Calculated properties

Within r2SCAN+rVV10, BaAgTe₂ (No. 129) is found to have a formation energy of -1.09 eV per atom. MgHf₂Pd₃ (No. 164) was studied in r²SCAN, where its formation energy equals -0.67 eV per atom. Cr12Al17 (I-43m) was studied in r²SCAN, where its formation energy equals 0.00 eV per atom. Sr2Ni4InSb3 (P-4m2) was studied in r²SCAN, where its mean Bader basin volume (Sr) equals 18.4 Å³, its mean Bader basin volume (Ni) equals 16.6 Å³, its mean Bader basin volume (In) equals 21.6 Å³ and its mean Bader basin volume (Sb) equals 26.7 Å³.